Calculated properties

crystal	symmetry	method	calculated least direct gap [eV]	calculated band gap with spin-orbit coupling [eV]
BaMg₂Sb₂	No. 164	hybrid DFT (HSE06)	2.11	1.14